With HSEsol, we obtain for AgCl₃Cs (space group I4/mmm, tetragonal) a formation energy of -1.2 eV per atom.